First-principles data

Crystal & Case & Method & Remark & Result \\
\hline
amorphous Al2O3 with 7.2 OH/nm² & reaction O-H* + WF6 → O-WF5* + HF, 1.11 nm² periodic slab model & optB88-vdW//r2SCAN+rVV10 & r2SCAN+rVV10 missed its lab check on barriers; a higher saddle may lie on the way; one patch of a glass that a learned potential made; other bonds change too; the slab has a lower form & transition-state energy (relative to the separated reactants) -0.63 eV \\
amorphous SiO2 with 4.1 OH/nm² & reaction O-H* + MoF6 → O-MoF5* + HF at a full inhibitor layer of acetic acid (bound by AcOH + OH* → C2H3O2* + H2O; 3.4 per nm²), 1.45 nm² periodic slab model & r2SCAN+rVV10 & not checked against measurements; one patch of a glass that a learned potential made; the slab has a lower form & transition-state energy (relative to the separated reactants) 1.51 eV; activation barrier (from the adsorbed state) 2.04 eV; reaction energy (from the separated reactants to the adsorbed products) 1.01 eV; reaction energy (from the separated reactants to the separated products) 0.88 eV \\
amorphous HfO2 with 6.7 OH/nm² & reaction Hf(NMe2)4 → HfC8H24N4(H)* (in which the surface's O-H bond parts, with what it took from the surface in brackets; Hf(NMe2)4 = tetrakis(dimethylamido)hafnium) at a full inhibitor layer of methoxytrimethylsilane (bound by SiMe3(OMe) + H* → SiC3H9* + CH4O; 2.5 per nm²), 1.19 nm² periodic slab model & r2SCAN+rVV10 & not checked against measurements; an unconfirmed saddle; one patch of a glass that a learned potential made & transition-state energy (relative to the separated reactants) -0.59 eV; activation barrier (from the adsorbed state) 0.30 eV; shift of the transition-state energy by the inhibitor (inhibited less uninhibited surface, each at its best site) 1.86 eV \\
amorphous Si3N4, surface groups: 4.3 NH2/nm² + 4.3 NH/nm² & reaction N-H* + WOCl4 → N-WOCl3* + HCl, 1.16 nm² periodic slab model & optB88-vdW//r2SCAN+rVV10 & r2SCAN+rVV10 missed its lab check on barriers; its edge-sharing tetrahedra may be unusually reactive; one patch of a glass that a learned potential made; the saddle may be that of another motion; the slab has a lower form & transition-state energy (relative to the separated reactants) -0.69 eV \\
bare W(110) & reaction [C5H14NSi]* + TaCl5 → Cl* + [C5H14NSi]TaCl4* at a full inhibitor layer of (dimethylamino)trimethylsilane (bound by SiMe3(NMe2) → SiC5H14N* + ½ H2; 2.0 per nm²), 1.48 nm² cell & rev-vdW-DF2//r2SCAN+rVV10 & not checked against measurements; an unconfirmed saddle; its electronic state is in doubt & transition-state energy (relative to the separated reactants) 0.17 eV; activation barrier (from the adsorbed state) 0.76 eV \\
clean TiN(100) & reaction HfCl4 → HfCl3* + Cl* at a full inhibitor layer of pyridine (bound by pyridine → C5H4N* + ½ H2; 4.5 per nm²), 1.78 nm² periodic slab model & r2SCAN+rVV10 & not checked against measurements; other bonds change too; the inhibitors move aside, over an unknown barrier; the top may be a constrained point on the way into the layer & transition-state energy (relative to the separated reactants) 1.04 eV; shift of the transition-state energy by the inhibitor (inhibited less uninhibited surface, each at its best site) 3.09 eV \\
Ru(0001) (clean surface) & reaction HfCp(NMe2)3 → C11H22HfN3* + H* (by C-H scission; HfCp(NMe2)3 = (cyclopentadienyl)tris(dimethylamido)hafnium) at a full inhibitor layer of pivalic acid (bound by tBuCOOH → C5H9O2* + ½ H2; 3.8 per nm²), less one molecule per cell,, 1.57 nm² periodic slab model & r2SCAN+rVV10 & not checked against measurements; an unconfirmed saddle; the inhibitors move aside, over an unknown barrier & transition-state energy (relative to the separated reactants) 0.08 eV; activation barrier (from the adsorbed state) 0.83 eV; shift of the transition-state energy by the inhibitor (inhibited less uninhibited surface, each at its best site) 3.13 eV \\